First-principles data

## hexagonal intermetallic PaAl2 (space group P63/mmc)
DFT (r2SCAN) results
E_f: -0.34 eV per atom

## cubic NiGaGe (nickel gallium germanide) (space group F-43m)
DFT (r2SCAN) results
E_f: -0.27 eV per atom